{"formula": "(111) facet of In2O3 in the bixbyite structure, hydroxylated to 3.4 bridging OH per nm²", "case": "surface In atom (bonded to 5 O, and to F of the adsorbate; 1.7 Å below the adsorbate-free surface's top heavy atom) beside reacted HF (split into F (on In) and H (on O)), coverage 0.56 per nm²", "xc": "HSE06 ΔSCF on r2SCAN+rVV10 geometries", "remark": "its lab check passed, but had no case like this; its calibration, in a metal, may not carry over; other products may be lower", "core-level In 3d5/2 binding energy (from the vacuum level of the adsorbate-free surface, calibrated to one measured line) [eV]": 448.72}